Calculated properties

[r2SCAN+rVV10] NdBi2 (space group Cmcm), (021) surface: work function = 4.1 eV
[r²SCAN] GdNb3O6 (space group P6322): density = 6.80 g/cm³, energy above competing phases = -26 meV/atom, cohesive energy = 7.00 eV/atom
[r2SCAN+U] iron(III) titanate (space group #15): magnetic moment = 0.0 μB per atom
[r²SCAN] CsMgZnBiSe (space group C2221): bulk modulus = 22 GPa